DFT results

1. atomic Cl adsorbed on Si-terminated MnP-type RhSi(011) (axes b < a < c) precovered with 10.1 F per nm², 1.58 nm² cell: rev-vdW-DF2 (remark: the surface itself rearranges; an adsorbed state may be short-lived; the layer has a lower arrangement that the search missed; may include a further rebuilding of the surface) shortest bond from adsorbate Cl to surface Si 2.29 Å, shortest bond from adsorbate Cl to surface Rh 2.51 Å